We ran SevenNet-l3i5 (machine-learned potential) on ordered In$_{0.2}$Ga$_{0.8}$Sb (Imm2, no. 44) and found that its V/N is 30.9 A^3/atom.